First-principles data

With vdW-DF-cx, we obtain for C2H4Sb4 (No. 14) a ΔHf of 0.72 eV/atom.

With rev-vdW-DF2, we obtain for Pb2SBr2 (No. 166) an orientationally averaged effective hole mass (harmonic average) of 0.472 m_0, an isotropic shear modulus μ (Hill approximation) of 11.45 GPa, a Young's modulus (Voigt–Reuss–Hill average) of 29.38 GPa, an elastic tensor component C11 of 47.95 GPa and an elastic tensor component C12 of 15.05 GPa.